Calculated properties

formula, system, method, remark, result
NHNH* → 2 NH* on Mo(111), -, rev-vdW-DF2, this method missed its lab check, activation energy from the adsorbed reactant 0.27 eV; TS energy vs. gas-phase reactant -2.76 eV
the reaction Ti(CH2)Cl3* → TiCl3* + CH2* on Al-terminated Al3Ti(110), -, RPBE//rev-vdW-DF2, -, activation energy from the adsorbed reactant 0.65 eV
the reaction Ru(CH2CHCH2)(CH2CHCH)(cod)* → Ru(CH2CHCH2)(cod)* + CH2CHCH* on Ru(0001), "cod: 1,5-cyclooctadiene", optB88-vdW//rev-vdW-DF2, the same calculation in rev-vdW-DF2 missed its lab check, activation energy from the adsorbed reactant 0.67 eV
"surface reaction CH3CH2CH2_ads → CH3CHCH2_ads + H_ads on IrAl(110), Al/Ir termination", -, rev-vdW-DF2, this method missed its lab check, activation energy from the adsorbed reactant 0.56 eV
bond cleavage in adsorbed SiI3OH yielding SiI2OH* + I* on the Mo/Si termination of tetragonal MoSi2(110), -, rev-vdW-DF2, "this method missed its lab check; the barrier may be too low, as DFT didn't follow the whole path", activation energy from the adsorbed reactant 0.13 eV; TS energy vs. gas-phase reactant -2.89 eV
the reaction Rh(EtCp)(chd)* → Rh(chd)* + (EtCp)* on Rh(111), "chd: 1,3-cyclohexadiene", r²SCAN+rVV10//rev-vdW-DF2, "the same calculation in rev-vdW-DF2 missed its lab check; the path may rise further; only an estimate, as no saddle converged; the slab's lower magnetic state isn't used", activation energy from the adsorbed reactant 0.36 eV; TS energy vs. gas-phase reactant -1.55 eV
elementary step MoOBr3* → MoBr3* + O* on β-Mo2N(001) (Mo/N termination), -, RPBE//rev-vdW-DF2, a much lower path may exist; a reactant or product has no intact minimum, activation energy from the adsorbed reactant 1.65 eV
the reaction N2O* → NO* + N* on Co(0001), -, optB88-vdW//rev-vdW-DF2, the same calculation in rev-vdW-DF2 missed its lab check, activation energy from the adsorbed reactant 0.32 eV; TS energy vs. gas-phase reactant -0.50 eV
dissociation of CH3CC* into CH2CC* and H* on N-terminated ε-TaN(10-11), -, optB88-vdW//rev-vdW-DF2, the same calculation in rev-vdW-DF2 missed its lab check, activation energy from the adsorbed reactant 0.53 eV
the reaction Co(Cp)* → Co* + (Cp)* on Al/Co-terminated CoAl(110), -, r²SCAN+rVV10//rev-vdW-DF2, "the same calculation in rev-vdW-DF2 missed its lab check; the energy of spin polarization is rev-vdW-DF2's; may be too high, as its change with spin is borrowed; a much lower path may exist; DFT didn't follow the whole path; the slab's lower magnetic state isn't used", activation energy from the adsorbed reactant 1.48 eV
reaction AlH(Cp)* → Al(Cp)* + H* on Al/Sc-terminated Al3Sc(111), -, RPBE//rev-vdW-DF2, -, activation energy from the adsorbed reactant 0.22 eV
SiHCl2* dissociation to SiHCl* + Cl* at the (111) surface of iridium, -, rev-vdW-DF2, this method missed its lab check, activation energy from the adsorbed reactant 0.28 eV